Calculated properties

Formula & Symmetry & Functional & Calculated largest gap near E_F [eV] & Calculated highest occupied to lowest unoccupied eigenvalue gap [eV] \\
\hline
barium bismuthate (BaBiO3) & R3 & HSE06 & 2.933 & 2.933 \\